Calculated properties

| formula | system | functional | remark | log10 k_des (s⁻¹) at 200 °C | log10 k_des (s⁻¹) at 300 °C | log10 k_des (s⁻¹) at 400 °C |
|---|---|---|---|---|---|---|
| AlCl3 adsorbed on Al-terminated D023-ZrAl3(110) | - | detailed balance with unit sticking on optB88-vdW//rev-vdW-DF2 | the same calculation in rev-vdW-DF2 missed its lab check on binding energies | -6.2 | -2.3 | 0.4 |
| surface-bound SiCl3F on (210)-oriented HfSi (silicon termination, axial lengths b < c < a) | - | detailed balance with unit sticking on rev-vdW-DF2 | this method missed its lab check on binding energies | 10.5 | 11.4 | 12.0 |
| CH3OH adsorbed at the Si-terminated ZrSi2(021) surface, indexed with c < a < b | - | detailed balance with unit sticking on r²SCAN+rVV10//rev-vdW-DF2 | the same calculation in rev-vdW-DF2 missed its lab check on binding energies | 8.2 | 9.6 | 10.4 |
| HCHO adsorbed on Al/Cu-terminated θ-CuAl2(101) | - | detailed balance with unit sticking on r²SCAN+rVV10//rev-vdW-DF2 | the same calculation in rev-vdW-DF2 missed its lab check on binding energies | -1.1 | 2.1 | 4.3 |
| CH3NC(CH3)NCH2 on the Co/Si-terminated (110) surface of CoSi2 | - | detailed balance with unit sticking on RPBE//rev-vdW-DF2 | the same calculation in rev-vdW-DF2 missed its lab check on binding energies | -1.2 | 2.4 | 4.9 |
| cyclo[CH2CH2CH2CHCH] adsorbed on Mo/N-terminated β-Mo2N(001) | - | detailed balance with unit sticking on r²SCAN+rVV10//rev-vdW-DF2 | the same calculation in rev-vdW-DF2 missed its lab check on binding energies | -2.0 | 1.6 | 4.0 |
| Rh(acac)3 adsorbed on Rh(100) | acac: acetylacetonate | detailed balance with unit sticking on r²SCAN+rVV10//rev-vdW-DF2 | the same calculation in rev-vdW-DF2 missed its lab check on binding energies | -18.3 | -11.2 | -6.4 |
| CH2CHCHCO adsorbed on Al/Ru-terminated RuAl(110) | - | detailed balance with unit sticking on RPBE//rev-vdW-DF2 | the same calculation in rev-vdW-DF2 missed its lab check on binding energies | 5.6 | 8.0 | 9.7 |
| Ni(CH2CHCH2)2 adsorbed on Al-terminated NiAl(100) | - | detailed balance with unit sticking on rev-vdW-DF2 | this method missed its lab check on binding energies | -20.7 | -13.8 | -9.0 |
| CH3C(CH2)NH2 adsorbed on Ni/Si-terminated NiSi(010) (axes b < a < c) | - | detailed balance with unit sticking on optB88-vdW//rev-vdW-DF2 | the same calculation in rev-vdW-DF2 missed its lab check on binding energies | -5.2 | -0.9 | 2.0 |
| N2 adsorbed on the Ir(100) surface | - | detailed balance with unit sticking on r²SCAN+rVV10//rev-vdW-DF2 | the same calculation in rev-vdW-DF2 missed its lab check on binding energies | 7.2 | 8.5 | 9.5 |
| AlH2(dmap) adsorbed on Ni(111) | dmap: 1-dimethylamino-2-propoxide | detailed balance with unit sticking on rev-vdW-DF2 | this method missed its lab check on binding energies; some starts fell apart, so it may be short-lived | -7.2 | -2.8 | 0.2 |